crystal & symmetry & system & functional & result & experimental value \\
\hline
HfRuPtGa & I-4m2 & - & DFT-r2SCAN & resistivity × MFP, worst axis 90.8 ×10⁻¹⁶ Ω m² & - \\
CaIrSb$_{2}$ & P4/nmm & - & DFT-r2SCAN & unscreened Drude plasma frequency ħω_p 4.74 eV; minimum unscreened ħω_p over polarizations 2.32 eV; energy of the lowest plasmon mode 16.01 eV; −ε$_{1}$/ε$_{2}$ at 633 nm 0.29; α$_{s}$ (opaque sample) 39 %; T$_{vis}$ of a 10 nm film 30 % & - \\
KBiHgS$_{3}$ & P2$_{1}$/m & - & DFT-HSE06 & calculated E$_{gap}$ 2.46 eV & - \\
CsRuS$_{2}$ & C2/m & - & r²SCAN+rVV10 shifted to the HSE06 gap & refractive index in the long-wavelength limit 3.04; electronic contribution to the dielectric constant 9.24; index of refraction n for 589 nm light 2.83; double refraction at long wavelengths 1.210; birefringence Δn at 589 nm 1.589; energy at which direct absorption first reaches 1 per micrometre 1.25 eV & - \\
MoPt2Cu & P4/mmm & - & DFT-r2SCAN & lightness (L*) 82; CIE a* 1; CIELAB b* -4; C* (CIELAB color) 4 & - \\
CsGdSiS$_{4}$ & P2$_{1}$2$_{1}$2$_{1}$ & - & r²SCAN+rVV10 & modulus of elasticity in shear 14.8 GPa; Young's modulus 37.5 GPa; Poisson's ratio 0.27; calculated density 3.97 g/cc; B 27.1 GPa; universal anisotropy 0.96 & CsGdSiS4 (orthorhombic): density 3.922 g/cm³ (X-ray density) \\
Zr$_{2}$Rh$_{2}$Ga$_{3}$ & C2/m & - & DFT-r2SCAN & Fermi-level DOS projected onto Zr 4d orbitals (per eV per Zr atom) 0.70; Fermi-level DOS projected onto Rh 4d orbitals (per eV per Rh atom) 0.43; Fermi-level DOS projected onto Ga 4s orbitals (per eV per Ga atom) 0.024; Fermi-level DOS projected onto Ga 4p orbitals (per eV per Ga atom) 0.26 & - \\
AlIrF$_{6}$ & R-3 & - & DFT-r2SCAN & electron effective mass 4.40 m0 & - \\
Cu$_{10}$ZnAl$_{6}$ & P-31m & - & DFT-r2SCAN & electronic density of states at the Fermi level N(E$_{F}$) 0.19 per eV per atom & - \\
Cs2Mg(SO4)2·6H2O & P21/c & - & DFT-r2SCAN & elastic stiffness constant C$_{46}$ -0.3 GPa & - \\
SrPd8Ga4 & I4/mmm & - & DFT-r2SCAN & zz component of the Sr electric-field-gradient tensor in its principal axis system -0.84 ×10²¹ V/m²; EFG asymmetry parameter η at the Sr site 0.00; magnitude of the Sr quadrupole coupling constant 6.18 MHz; maximum strontium nuclear quadrupole resonance (NQR) frequency 1.03 MHz; zz component of the Ga electric-field-gradient tensor in its principal axis system 6.21 ×10²¹ V/m²; EFG asymmetry parameter η at the Ga site 0.14 & - \\
Rb$_{3}$PbMn$_{2}$F$_{9}$ & P-3m1 & - & r²SCAN+U & m$_{e}$* (DOS) 2.8 m0; conduction band effective density of states N$_{c}$ at room temperature 1.2e+20 per cm³; energy offset of the next same-spin conduction band 0.34 eV; effective mass (holes) 4.6 m0; density-of-states mass m$_{d}$* for holes 6.4 m0; valence band effective density of states N$_{v}$ at room temperature 4e+20 per cm³ & - \\
ScGaAl & Immm & - & DFT-r2SCAN & ε$_{2}$^inter(3 eV) 19; ε$_{2}$^inter(5 eV) 9.2 & - \\
Ti$_{2}$MoSn & P4/mmm & - & DFT-r2SCAN & mean imaginary dielectric constant ε₂ due to interband transitions at wavelengths of 800 to 2500 nm 33 & - \\
RbNa$_{2}$TiF$_{6}$ & Pnnm & - & DFT-HSE06 & calculated minimum vertical gap between the valence and conduction bands 3.24 eV & - \\
Li2CdZnP2 & R3m & - & DFT-r2SCAN & zz component of the Cd electric-field-gradient tensor in its principal axis system 0.177 ×10²¹ V/m²; EFG asymmetry parameter η at the Cd site 0.00; zz component of the Zn electric-field-gradient tensor in its principal axis system -1.15 ×10²¹ V/m²; EFG asymmetry parameter η at the Zn site 0.00; magnitude of the Zn quadrupole coupling constant 3.40 MHz; maximum zinc nuclear quadrupole resonance (NQR) frequency 1.02 MHz & - \\
ordered CaGa$_{0.75}$Al$_{0.25}$ & Pmm2 & - & DFT-r2SCAN & elastic stiffness constant C$_{44}$ 42.1 GPa; elastic stiffness constant C$_{55}$ 24.2 GPa; elastic stiffness constant C$_{66}$ 42.9 GPa & - \\
UPtSn & P-62m & 119Sn Mössbauer spectroscopy & DFT-r2SCAN & Sn isomer shift relative to CaSnO$_{3}$ or SnO$_{2}$ 1.76 mm/s & - \\
intermetallic LaScMg2Ag4 & R-3m & - & DFT-r2SCAN & ε$_{2}$^inter(0.5 eV) 65; ε$_{2}$^inter(0.75 eV) 28; ε$_{2}$^inter(1 eV) 18; ε$_{2}$^inter(1.25 eV) 19; ε$_{2}$^inter(1.5 eV) 14; ε$_{2}$^inter(2 eV) 13 & - \\
TaPt$_{8}$Al$_{2}$ & C2/m & - & DFT-r2SCAN & ħω_p 3.05 eV; r.m.s. Fermi speed 3.05 ×10⁵ m/s; figure of merit ρ$_{0λ}$ 18.2 ×10⁻¹⁶ Ω m²; ω$_{p}$,min 2.51 eV; largest principal value of ω$_{p}$ 3.39 eV; product of bulk resistivity and mean free path (ρ$_{0λ}$) along the optimal axis 15.4 ×10⁻¹⁶ Ω m² & - \\
KNaYF$_{5}$ & C2/c & - & r²SCAN+SOC & spin splitting of the valence band 0.00 meV; valence-band linear Rashba/Dresselhaus spin-splitting coefficient 0.00 eV Å; spin splitting of the conduction band 0.00 meV; spin-splitting strength α in the conduction band 0.00 eV Å & - \\
cementite-type Cr$_{3}$C & - & - & DFT-r2SCAN & elastic stiffness constant C$_{44}$ 127 GPa; elastic stiffness constant C$_{55}$ 195 GPa; elastic stiffness constant C$_{66}$ 198 GPa & - \\
K$_{4}$SnSe$_{4}$ & Pnma & - & r²SCAN+rVV10 & shortest Sn–Se distance 2.51 Å; shortest K–Se distance 3.22 Å & - \\
TaNb$_{2}$Pd & Cmmm & - & DFT-r2SCAN & lightness (L*) 84; CIE a* 1; CIELAB b* 7; C* (CIELAB color) 7 & - \\